Calculated properties

schafarzikite-type zinc antimonite was studied in HSE06 hybrid DFT, where its computed direct band gap equals 3.58 eV.

Within r2SCAN meta-GGA, the (101) surface plane of Fe4AlB4 (#71) is found to have a surface energy of 2.2 J/m^2.